formula, space group, expt., method, remark, refractive index n, linear birefringence
beta-silver orthomolybdate, -, -, BLYP, "of the electrons alone, at long wavelengths", 2.19, 0.000
CaSnSiO5, C2/c, "refractive index 1.784 (malayaite, at 589 nm, single value given for biaxial mineral)", PBE0, "of the electrons alone, at long wavelengths", 1.76, 0.0446